diamond cubic silicon (#227), rhenium at a substitutional site (Re_{Si}), energetically preferred configuration in each charge state / r2SCAN / lowest principal value of the force dipole tensor at defect charge q = 0 (positive when it dilates the crystal): 0.5 eV / intermediate principal elastic dipole component, charge 0 (sign convention: positive = expansive): 0.5 eV / largest principal value of the elastic dipole tensor in charge state 0 (positive for lattice expansion): 2.1 eV